Simulation summary

DFT-LDA predicts that La2 N1 P1 [R-3m, rhombohedral] has a D(E) averaged from about 0.4 eV below to about 0.4 eV above E_F of 0.183 states/eV per atom.